[PBE+D3(BJ)] ordered SnS1.75Se0.25 (space group Pm), +3% [100] uniaxial strain, lateral dimensions fixed: CBM effective mass = 0.37 mₑ
[PBE+D3(BJ)] ordered Na0.5Li0.5Cl0.5Br0.5 (space group R3m), ε_[0001] = -2.25%, uniaxial: CBM effective mass = 0.39 mₑ
[PBE] CaMgAsI (space group Pmm2): CBM effective mass = 0.21 mₑ
[TASK] Zr3Se2S4 (space group P-1), (001) in-plane biaxial strain of +1%, no out-of-plane cell relaxation (remark: doubtful): CBM effective mass = 0.70 mₑ
[SCAN] LaYSc2O6 (space group Pm), at 3 gigapascals (remark: doubtful): CBM effective mass = 1.85 mₑ
[PBE] ordered Mg0.5Zn0.5O (space group P3m1), -2% (10-10) biaxial strain: CBM effective mass = 0.25 mₑ
[AM05] K2BaGeO4 (space group I-4), at 12 gigapascals: CBM effective mass = 0.42 mₑ
[PBE+D3(BJ)] Cd3Pb5O8 (space group Imm2): CBM effective mass = 0.47 mₑ
[PBEsol] SnGe3O8 (space group Cmmm), +2.4% uniaxial strain along [010], other dimensions held: CBM effective mass = 0.19 mₑ
[GFN1-xTB (tight binding)] ordered Ge0.5Si2.5N4 (space group Pm), (001) in-plane biaxial strain of +1.5%, no out-of-plane cell relaxation: CBM effective mass = 0.94 mₑ
[PBE] NaBiO2 (space group C2/c), +1.5% [001] uniaxial strain, lateral dimensions fixed: CBM effective mass = 0.45 mₑ
[PBE] ordered Sn0.25Si0.75O2 (space group Cmmm): CBM effective mass = 0.34 mₑ
[MS2] HgZnSiS4 (space group I-4): CBM effective mass = 0.25 mₑ
[LDA] YScInN3 (space group I4mm): CBM effective mass = 0.26 mₑ
[PBEsol] Zr3SiO8 (space group Immm), in the unit cell of Sn3SiO8: CBM effective mass = 1.21 mₑ
[GLLB-SC] MgBeSe2 (space group P63mc): CBM effective mass = 0.24 mₑ
[r²SCAN] NaBiS2 (space group P-6m2): CBM effective mass = 0.28 mₑ
[revPBE+D3(BJ)] CsRbGe2Cl6 (space group Pm), +1.6% uniaxial strain along [100]: CBM effective mass = 1.48 mₑ
[LDA] CdI2, free-standing 2D crystal: CBM effective mass = 0.42 mₑ
[optB88-vdW] In4Cl3Br (space group P4/mmm), at 3 GPa (remark: doubtful): CBM effective mass = 0.15 mₑ
[PBEsol] Pb2SrP2O8 (space group R-3m): CBM effective mass = 0.60 mₑ
[r²SCAN] In4GaAlP6 (space group Cm), ε_[100] = -1.5%, uniaxial: CBM effective mass = 0.14 mₑ
[GLLB-SC] ordered Sn0.5Si0.5O2 (space group P21/c), +2.4% (001) biaxial strain: CBM effective mass = 0.34 mₑ
[GFN1-xTB (tight binding)] GeSi2 (space group Cm) (remark: doubtful: the gap is so narrow that the bands may be inverted): CBM effective mass = 0.31 mₑ